Task: estimate the r²SCAN molecular dynamics result for one impact of a neutral 50 eV Ar atom on clean Ru(0001) (at normal incidence, aiming point 0.1 Å from the center of the largest gap between surface atoms, line of incidence 1.46 and 1.58 Å from two surface Ru atoms, substrate at 0 K, depths relative to the highest substrate atom, positive into the substrate) (remark: one trajectory, not a mean).
Answer: rise in potential energy 28.8 fs into the simulation 25.03 eV, rise in potential energy 38.7 fs into the simulation 25.10 eV, rise in potential energy 59.6 fs into the simulation 27.04 eV, rise in potential energy 87.7 fs into the simulation 27.98 eV, rise in potential energy 114 fs into the simulation 31.60 eV and rise in potential energy 140.1 fs into the simulation 30.91 eV

Q: What does r²SCAN molecular dynamics give for one impact of a neutral 5 eV F atom on clean (100) surface of TiN (along the surface normal, targeted 0.1 Å off the highest Ti atom, path 0.10 Å from Ti (0.2 Å deep) and 0.10 Å from N (2.2 Å deep), 0 K slab, depth zero at the host's highest atom, positive downward) (remark: the total energy wasn't well conserved; one trajectory, not a mean)?
A: The rise in potential energy 77.3 fs into the simulation is 1.91 eV and the rise in potential energy 119.4 fs into the simulation is 2.12 eV.

Q: What does r²SCAN molecular dynamics give for one impact of a neutral 50 eV Ar atom on clean W(110) (normal impact, aim point at in-plane distances of 1.57 and 1.69 Å from two outermost-layer W atoms, sample at 0 K, depths referenced to the topmost host atom, negative outward) (remark: one trajectory, not a mean)?
A: The rise in potential energy 0.8 fs into the simulation is -0.03 eV, the rise in potential energy 5 fs into the simulation is 0.05 eV, the rise in potential energy 9.2 fs into the simulation is 0.48 eV, the rise in potential energy 13.4 fs into the simulation is 1.82 eV, the rise in potential energy 17.7 fs into the simulation is 5.65 eV and the rise in potential energy 22.4 fs into the simulation is 17.18 eV.

Task: estimate the r²SCAN molecular dynamics result for one impact of a neutral 25 eV Ar atom on bare α-Al2O3(0001) (incident along the normal, aimed at a point 0.1 Å from the highest Al atom, on a line that passes 0.10 Å from Al at the top and 1.61 Å from O 0.1 Å below the top, slab at 0 K, depths below the host's highest atom, negative above it) (remark: one trajectory, not a mean).
Answer: rise in potential energy 1.2 fs into the simulation -0.03 eV, rise in potential energy 7.1 fs into the simulation -0.07 eV, rise in potential energy 13 fs into the simulation -0.05 eV, rise in potential energy 18.9 fs into the simulation 1.50 eV, rise in potential energy 26.3 fs into the simulation 12.54 eV and rise in potential energy 65.4 fs into the simulation 11.89 eV

Q: What does r²SCAN molecular dynamics give for one impact of a neutral 50 eV Ar atom on dimerized Si(100) (2×1) with a single Br chemisorbed on every dimer atom (incident along the surface normal, aim point 0.1 Å from the topmost Si, trajectory 0.77 Å from Br (2.1 Å above the top) and 0.10 Å from a top Si, T = 0 K, depth measured down from the topmost host atom (negative above)) (remark: one trajectory, not a mean)?
A: The rise in potential energy 0.8 fs into the simulation is -0.01 eV, the rise in potential energy 5 fs into the simulation is 0.04 eV, the rise in potential energy 9.2 fs into the simulation is 0.73 eV, the rise in potential energy 13.5 fs into the simulation is 5.25 eV, the rise in potential energy 18.2 fs into the simulation is 21.46 eV and the rise in potential energy 20.7 fs into the simulation is 25.80 eV.

Q: What does r²SCAN molecular dynamics give for the recoil ejection of Si from the surface of reconstructed clean β-Si3N4(0001) (kick 25° from the outward normal at a random open azimuth to the Si atom with 3 Si-N bonds to the surface, 0.66 Å below the highest atom, 1.50 nm² cell at 0 K, single trajectory after a 19.74 eV recoil)?
A: The rise in potential energy 5.54 fs into the simulation is 2.41 eV, the rise in potential energy 10.6 fs into the simulation is 3.21 eV, the rise in potential energy 15.83 fs into the simulation is 4.56 eV, the rise in potential energy 21.36 fs into the simulation is 6.11 eV, the rise in potential energy 27.48 fs into the simulation is 8.23 eV and the rise in potential energy 34.59 fs into the simulation is 10.22 eV.

Q: What does r²SCAN molecular dynamics give for the recoil ejection of Cu from the surface of initially bare Cu(111), then modified (added O: 9.1 per nm²) (kick along the outward normal to the Cu atom, which has 6 Cu-Cu and 2 Cu-O bonds to the surface and lies 0.75 Å below the highest atom, 0.66 nm² cell at 0 K, one trajectory after a recoil of 7.825 eV) (remark: may be off, as the trajectory didn't conserve energy well)?
A: The rise in potential energy 108.06 fs into the simulation is 5.82 eV, the rise in potential energy 135.06 fs into the simulation is 5.87 eV and the rise in potential energy 162.06 fs into the simulation is 5.92 eV.

Q: What does r²SCAN molecular dynamics give for the recoil ejection of HfCl from the surface of chlorinated monoclinic HfO2(-111), with 2.3 terminal Cl and 6.9 bridging Cl per nm² (kick along the outward normal to the group HfCl as a whole with ligands that it shared with its neighbours, which has 6 Hf-O, 1 Hf-Cl and 1 Cl-Hf bonds to the surface and whose Hf lies 2.88 Å below the highest atom, 1.31 nm² cell at 0 K, one trajectory after a recoil of 15.58 eV) (remark: may be off, as the trajectory didn't conserve energy well)?
A: The rise in potential energy 15.01 fs into the simulation is 1.64 eV, the rise in potential energy 30.64 fs into the simulation is 3.51 eV, the rise in potential energy 47.69 fs into the simulation is 4.93 eV, the rise in potential energy 65.69 fs into the simulation is 6.32 eV, the rise in potential energy 86.69 fs into the simulation is 6.64 eV and the rise in potential energy 107.69 fs into the simulation is 7.32 eV.

Q: What does r²SCAN molecular dynamics give for the recoil ejection of H from the surface of (110) surface of molybdenum, initially bare, with 7.2 hydrogen atoms added per square nanometer (PKA: outermost H with 3 H–Mo bonds to the surface, E_PKA = 3.318 eV, direction: outward normal, cell: 0.84 nm², temperature: 0 K, one trajectory)?
A: The rise in potential energy 2.19 fs into the simulation is 0.51 eV, the rise in potential energy 4.73 fs into the simulation is 1.52 eV, the rise in potential energy 7.45 fs into the simulation is 2.33 eV, the rise in potential energy 12.22 fs into the simulation is 2.88 eV and the rise in potential energy 19.29 fs into the simulation is 3.08 eV.

Task: estimate the r²SCAN molecular dynamics result for one impact of a neutral 50 eV Ar atom on α-quartz SiO2(0001) with 9.7 geminal silanols per nm² after substituting Cl for 9.7 OH per nm² (incident along the surface normal, aim point 0.1 Å from the topmost Si, trajectory 1.31 Å from Cl (1.5 Å above the top) and 0.10 Å from a top Si, T = 0 K, depth measured down from the topmost host atom (negative above)) (remark: one trajectory, not a mean).
Answer: rise in potential energy 207.8 fs into the simulation 25.79 eV and rise in potential energy 499.3 fs into the simulation 16.67 eV

Q: What does r²SCAN molecular dynamics give for the recoil ejection of O from the surface of rearranged form of bare β-Ga2O3(010) (kick 50° from the outward normal at a random open azimuth to the O atom, which has 2 O-Ga bonds to the surface and is outermost, 1.37 nm² cell at 0 K, one trajectory after a recoil of 9.368 eV)?
A: The rise in potential energy 7.97 fs into the simulation is 2.04 eV, the rise in potential energy 17.2 fs into the simulation is 3.74 eV, the rise in potential energy 27.83 fs into the simulation is 4.98 eV, the rise in potential energy 43.35 fs into the simulation is 5.94 eV and the rise in potential energy 66.94 fs into the simulation is 6.66 eV.

Task: estimate the r²SCAN molecular dynamics result for the recoil ejection of AlCl from the surface of (100) surface of aluminum, initially bare, with 3.1 chlorine atoms added per square nanometer (kick along the outward normal to the group fragment of 1 Al and 1 Cl as a whole with ligands that it shared with its neighbours, which has 6 Al-Al and 1 Cl-Al bonds to the surface and whose Al lies 3.98 Å below the highest atom, 1.27 nm² cell at 0 K, one trajectory after a recoil of 4.351 eV).
Answer: rise in potential energy 15.17 fs into the simulation 0.48 eV, rise in potential energy 31.4 fs into the simulation 1.23 eV, rise in potential energy 49.19 fs into the simulation 1.75 eV, rise in potential energy 67.57 fs into the simulation 2.14 eV, rise in potential energy 93.01 fs into the simulation 2.71 eV and rise in potential energy 120.28 fs into the simulation 3.16 eV